First-principles data

- orthorhombic AsMoPTa [Imm2, orthorhombic], -0.75% uniaxial strain along [100]: PBEsol+DMFT largest persistent d-electron local moment in the paramagnet 0.049 μ_B, largest equal-time local magnetic moment of any d shell 1.736 μ_B, quasiparticle mass enhancement 1.050